First-principles data

LDA gives CdMg5Te6 (C2) an atomic volume of 25.7 Å³/atom.
optB88-vdW gives Ti2SiGe (Pmmm) an atomic volume of 15.7 Å³/atom.
MACE-MPA-0 (machine-learned potential) predicts that ZrVSe4 (Pc) has an atomic volume of 21.7 Å³/atom.
SevenNet-l3i5 (machine-learned potential) predicts that PbAl2HfO6 (I-42m) has an atomic volume of 10.5 Å³/atom.